DFT results

At the r2SCAN+SOC + Boltzmann transport with a constant mean free path level, the zirconium boride ZrB$_{12}$ (Fm$\bar{3}$m) (r2SCAN-relaxed structure) (remark: the same calculation in r2SCAN missed its lab check) shows an apparent carrier conc. n$_{Hall}$ at 295 K (from magnitude of avg. R$_H$) of 2.72 ×10²² cm⁻³ and a Hall mobility μ$_H$ at 295 K per nanometer of mean free path of 1.75 cm² V⁻¹ s⁻¹. At the HSE06 + Boltzmann transport with a constant mean free path level, Lu2Ni12As7 (P-6) (r2SCAN structure) (remark: the same calculation in r2SCAN missed its lab check; so anisotropic that a polycrystal's value can lie far from the mean) shows an apparent carrier conc. n$_{Hall}$ at 295 K (from magnitude of avg. R$_H$) of 0.867 ×10²² cm⁻³ and a Hall mobility μ$_H$ at 295 K per nanometer of mean free path of 2.85 cm² V⁻¹ s⁻¹. According to HSE06 + Boltzmann transport with a constant mean free path, the rubidium copper selenide Rb$_3$Cu$_8$Se$_6$ (C2/m) (r2SCAN-optimized geometry with lattice parameters b < c < a) (remark: the same calculation in r2SCAN missed its lab check; so anisotropic that a polycrystal's value can lie far from the mean; numerically unsure, as it hardly conducts in one direction) has an apparent carrier conc. n$_{Hall}$ at 295 K (from magnitude of avg. R$_H$) of 0.939 ×10²² cm⁻³. At the LAK + Boltzmann transport with a constant mean free path level, LaIrP (I41md) (r2SCAN structure) (remark: the same calculation in r2SCAN missed its lab check) shows an apparent carrier conc. n$_{Hall}$ at 295 K (from magnitude of avg. R$_H$) of 2.97 ×10²² cm⁻³ and a Hall mobility μ$_H$ at 295 K per nanometer of mean free path of 1.07 cm² V⁻¹ s⁻¹. According to r2SCAN+SOC + Boltzmann transport with a constant mean free path, tetragonal Al$_3$Zr (r2SCAN-relaxed structure) (remark: the same calculation in r2SCAN missed its lab check) has an apparent carrier conc. n$_{Hall}$ at 295 K (from magnitude of avg. R$_H$) of 6.26 ×10²² cm⁻³ and a Hall mobility μ$_H$ at 295 K per nanometer of mean free path of 0.518 cm² V⁻¹ s⁻¹. At the HSE06 + Boltzmann transport with a constant mean free path level, Pd5Al3 (Pbam) (r2SCAN structure, axes c < a < b) (remark: the same calculation in r2SCAN missed its lab check) shows an apparent carrier conc. n$_{Hall}$ at 295 K (from magnitude of avg. R$_H$) of 1.57 ×10²² cm⁻³ and a Hall mobility μ$_H$ at 295 K per nanometer of mean free path of 2.24 cm² V⁻¹ s⁻¹. According to r2SCAN + Boltzmann transport with a constant mean free path, the Ba-Pt-Ga compound BaPt$_2$Ga$_2$ (P2$_1$/c) (r2SCAN-optimized geometry with lattice parameters b < c < a) (remark: this method missed its lab check; the bands' parts of the mean Hall coefficient nearly cancel, so unequal scattering could change even its sign; so anisotropic that a polycrystal's value can lie far from the mean) has an apparent carrier conc. n$_{Hall}$ at 295 K (from magnitude of avg. R$_H$) of 1.22 ×10²² cm⁻³ and a Hall mobility μ$_H$ at 295 K per nanometer of mean free path of 1.66 cm² V⁻¹ s⁻¹. According to PBEsol + Boltzmann transport with a constant mean free path, the osmium boride Os$_2$B$_3$ (P6$_3$/mmc) (r2SCAN-relaxed structure) (remark: the same calculation in r2SCAN missed its lab check) has an apparent carrier conc. n$_{Hall}$ at 295 K (from magnitude of avg. R$_H$) of 1.99 ×10²² cm⁻³ and a Hall mobility μ$_H$ at 295 K per nanometer of mean free path of 2.06 cm² V⁻¹ s⁻¹.